First-principles data

According to optB88-vdW, Y3TaO7 in C2221 (+1% uniaxial strain along [010]) has a calculated VBM–CBM gap of 3.57 eV.

According to rev-vdW-DF2, Hf4NbN5 in R-3m has a calculated VBM–CBM gap of 0.00 eV.

According to DFT (PBE), A-type lanthana (+1% uniaxial strain along [1-100]) has a mean transverse strain ε_trans of -0.415 %.

According to PET-OMat-S (machine-learned potential), YRu2P2 in I4/mmm (-1% uniaxial strain along [001]) has a cell volume per atom of 15.6 Å³ per atom.